First-principles data

r2SCAN with HSE06's shift run on amorphous germanium-arsenic-selenium (13 at.% Ge, 13 at.% As and 74 at.% Se) (remark: a learned potential made the glass; this method failed a lab check: Tauc gap, between like materials) finished: theoretical E_Tauc = 1.703 eV
DFT (r2SCAN) run on amorphous nickel-nitrogen (72 at.% Ni and 28 at.% N) (remark: a learned potential made the glass) finished: harmonic specific heat at 100 K = 0.243 J/g·K, harmonic specific heat at 150 K = 0.327 J/g·K, harmonic specific heat at 200 K = 0.383 J/g·K, harmonic specific heat at 250 K = 0.422 J/g·K, harmonic specific heat at 300 K = 0.449 J/g·K, harmonic specific heat at 400 K = 0.483 J/g·K
DFT (r2SCAN) run on amorphous ZrO2, Pt on Zr's site, mean over sites, Fermi level at the valence band's top, against fcc Pt and ω-Zr (remark: the same calculation in HSE06 failed its lab check; a learned potential made the glass) finished: formation energy in charge state +1 = 9.78 eV, formation energy in charge state 0 = 10.22 eV, formation energy in charge state -1 = 12.15 eV, formation energy in charge state -2 = 13.98 eV, formation energy in charge state -3 = 17.52 eV, formation energy in charge state -4 = 20.51 eV
r2SCAN+rVV10 run on amorphous La44Ta31Al25 oxide (remark: a learned potential made the glass; this method failed its lab check; its conductivities tend to be low) finished: k_AF (T = 600 K) = 0.821 W/(m·K)
hybrid DFT (HSE06) run on amorphous Y2O3, Al atom occupying an Y site (remark: this method missed its lab check; a learned potential made the glass; only 2 of 6 sites gave a value) finished: σ[ε_vert(+1→0) − E_VBM] over sites = 0.14 eV
r2SCAN+rVV10 run on amorphous antimony-tellurium-selenium (36 at.% Sb, 31 at.% Te and 33 at.% Se) (remark: a learned potential made the glass) finished: harmonic specific heat at 500 K = 0.226 J/g·K, harmonic specific heat at 600 K = 0.226 J/g·K
r2SCAN+rVV10 run on amorphous Ga33Si5.8O61.2 (remark: a learned potential made the glass) finished: harmonic specific heat at 100 K = 0.208 J/g·K, harmonic specific heat at 150 K = 0.314 J/g·K, harmonic specific heat at 200 K = 0.399 J/g·K, harmonic specific heat at 250 K = 0.465 J/g·K, harmonic specific heat at 300 K = 0.516 J/g·K, harmonic specific heat at 400 K = 0.584 J/g·K
r2SCAN+rVV10 run on amorphous Zn34.4Sn8.1Ga2.7O54.8 (remark: a learned potential made the glass) finished: mass density (ρ) = 5.840 g/cm³, Young's modulus of elasticity = 98.827 GPa, average cation CN = 4.528, average bond length = 1.999 Å, energy of formation = -1.629 eV per atom
r2SCAN+rVV10 run on amorphous Si21.7Bi13.9O64.3 (remark: a learned potential made the glass) finished: site-averaged Bi Born charge = 3.61 e, site-averaged O Born charge = -1.92 e, site-averaged Si Born charge = 3.39 e
hybrid DFT (HSE06) run on amorphous InGaZnO4, P on Ga's site (remark: this method failed its lab check; a learned potential made the glass; only 3 of 6 sites gave a value; often metastable; the carrier often lies away from the defect) finished: standard deviation of the (+2/0) charge transition level above the VBM across sites = 0.22 eV
r2SCAN+rVV10 run on amorphous Si20.5Al11.6Ti3.2O64.7 (remark: a learned potential made the glass) finished: mass density (ρ) = 2.51 g/cm³
r2SCAN+rVV10 run on amorphous Si94Y6 oxynitride with 35% N (remark: a learned potential made the glass; this method failed its lab check; its conductivities tend to be low) finished: diffuson thermal conductivity (Allen-Feldman) at 300 K = 1.02 W/(m·K), thermal diffusivity at 300 K = 0.534 mm²/s